DFT results

Crystal, System, Method, Remark, "Log10 of the reaction probability per collision from the gas (300 °C, if the layer doesn't block it)"
reaction Ru(cymene)(tmm)* → Ru(cymene)* + tmm* on Ru(0001) precovered with 7.5 O per nm², "1.59 nm² cell, cymene: p-cymene, tmm: trimethylenemethane", harmonic transition-state theory on RPBE//rev-vdW-DF2, "any barrier to entering the layer is left out; only an estimate, as no saddle converged; may be too fast, as any rise to the separated fragments isn't counted", -10.8
"*MoOF₄ → *MoOF₃ + *F on C₂H₅*-precovered Mo(110), 3.6 C₂H₅* nm⁻²", 1.12 nm² of surface per periodic cell, harmonic transition-state theory on optB88-vdW//rev-vdW-DF2, "the same calculation in rev-vdW-DF2 missed its lab check on clean surfaces' barriers; the barrier may be too high, as the path starts above the reactants' lowest state; may be too fast, as any rise to the separated fragments isn't counted", 0.0